r2SCAN+rVV10 run on NH₂/NH-terminated β-Si₃N₄(0001) (6.0 NH₂ nm⁻², 6.0 NH nm⁻²), band of the Si-N stretch of NH bonded to Hf and Si (one mode per cell) at the reacting site after the step N-Hf(NH2)(NMe2)2* + NH3 → N-Hf(NH2)2(NMe2)* + HNMe2 (earlier: Hf(NMe2)4 binds at N-H and loses NMe2 as HNMe2, then NH3 replaces the grafted group's NMe2 with NH2, releasing HNMe2), 1.5 nm² supercell (remark: such values missed their lab check in r2SCAN+rVV10; the product may have lower forms) finished: harmonic wavenumber = 914 cm-1
DFT-PBEsol run on amorphous SiO2 with 4.1 OH per nm², band of the O-H stretch of OH bonded to Si (one mode per cell) at the reacting site after the step O-H* + O-HfI3* → (O)2HfI2* + HI (earlier: HfI4 binds at O-H and loses I as HI), 1.5 nm² cell (remark: such values missed their lab check in r2SCAN+rVV10; one small patch, and a learned potential made the glass; the product may have lower forms) finished: harmonic wavenumber = 3684 cm-1
HSE06 at r2SCAN's lattice run on diamond (carbon), B on a lattice site paired with Al on a lattice site, charge +1, nearly C3v symmetry, local vibrational mode: the 2nd highest of 2 finished: harmonic wavenumber = 1379 cm-1
DFT-PBEsol run on W(110) with no preadsorbed species, band of the umbrella of CH3 bonded to Si and W (mixed with the antisymmetric deformation of CH3 bonded to Si and W; 2 modes per cell) at the reacting site after the step SiMe3(NMe2) → SiMe3* + NMe2*, 1.1 nm² supercell (remark: such values missed their lab check in r2SCAN+rVV10; the product may have lower forms) finished: harmonic wavenumber (intensity-weighted mean) = 1292 cm-1
RPBE at r2SCAN's lattice run on wurtzite gallium(III) nitride [No. 186], Be interstitial defect paired with substitutional B on the Ga site, charge +2, Cs symmetry, local vibrational mode: the 2nd highest of 13, mainly a stretch of N-Be finished: harmonic wavenumber = 850 cm-1
rev-vdW-DF2 run on amorphous HfO2 with 6.7 OH per nm², band of the O-H stretch of weakly hydrogen-bonded OH bonded to two Hf (the lower in wavenumber of 2 such; one mode per cell) at the reacting site before the step O-H* + O-HfCl3* → (O)2HfCl2* + HCl (earlier: HfCl4 binds at O-H and loses Cl as HCl), 1.2 nm² cell (remark: such values missed their lab check in r2SCAN+rVV10; one small patch, and a learned potential made the glass) finished: harmonic wavenumber = 3527 cm-1
rev-vdW-DF2 run on Ge-topped Si(001)-2×1 surface, otherwise adsorbate-free, band of the bend of SiH bonded to two Ge and Si (one mode per cell) at the reacting site after the step SiH2* → SiH* + H* (bridging neighbouring atoms of two dimers in one row (Ge and Ge)), 2.4 nm² supercell (remark: the product may have lower forms) finished: harmonic wavenumber = 579 cm-1
rev-vdW-DF2 run on Mo(110) with no preadsorbed species, band of the torsion of CH3 bonded to three Mo (one mode per cell) at the reacting site after the step NMe2* → NMe* + CH3* (earlier: NMe2 is adsorbed alone), 1.1 nm² supercell (remark: such values missed their lab check in r2SCAN+rVV10; the product may have lower forms) finished: harmonic wavenumber = 452 cm-1
DFT-PBEsol run on amorphous InGaZnO4 with 6.9 OH per nm², band of the skeletal bend at Al bonded to two Cl and two O (mixed with the In-O stretch of OH bonded to Al and In; one mode per cell) at the reacting site before the step O-H* + O-AlCl2* → (O)2AlCl* + HCl (earlier: AlCl3 monomer binds at O-H and loses Cl as HCl), 1.2 nm² cell (remark: such values missed their lab check in r2SCAN+rVV10; one small patch, and a learned potential made the glass; other bonds also changed, which the equation doesn't show; less sure, as it couples to atoms that were held) finished: harmonic wavenumber = 442 cm-1
r2SCAN+rVV10 run on hydroxyl-covered (0001) face of alpha-Al₂O₃ with 15.3 bridged OH groups/nm², band of the Al-O stretch of OH bonded to two Al (one mode per cell) at the reacting site before the step O-HfCl3* + H2O → O-HfCl2(OH)* + HCl (earlier: HfCl4 binds at O-H and loses Cl as HCl), 1.4 nm² supercell (remark: such values missed their lab check in r2SCAN+rVV10; less sure, as it couples to atoms that were held) finished: harmonic wavenumber = 701 cm-1, harmonic wavenumber with D in place of H = 665 cm-1
DFT-PBEsol run on otherwise H-saturated Ge(110) surface, band of the scissor of BH2 bonded to two Ge (one mode per cell) at the reacting site after the step B2H6(g) → BH3* + BH3(g) (at two bonded surface atoms (bare Ge and bare Ge)), 1.4 nm² supercell (remark: the product may have lower forms) finished: harmonic wavenumber = 1005 cm-1
r2SCAN+rVV10 run on (2×2)-O/Ru(0001), 0.25 ML in hcp hollow sites, gain peak (mostly the antisymmetric C-H stretch of CH3 bonded to N; the lower in wavenumber of 2 such) in the infrared difference spectrum (after less before, reacting groups only, field normal to the surface, 20 cm-1 line width) of the step Ti(NMe2)4 → Ti(NMe2)3* + NMe2*, 1.0 nm² supercell (remark: such values missed their lab check in r2SCAN+rVV10; the product may have lower forms) finished: harmonic wavenumber = 3042 cm-1